Ba2NiO2F2 in I4/mmm
functional: r2SCAN
formation energy per atom: -2.84 eV/atom

Na5NpO6 in C2/m
functional: DD-RSH-CAM
calculated minimum direct band gap: 5.627 eV